First-principles data

* LaKGeS4 (space group P2_1, No. 4): r²SCAN+rVV10 ΔHf -1.53 eV atom⁻¹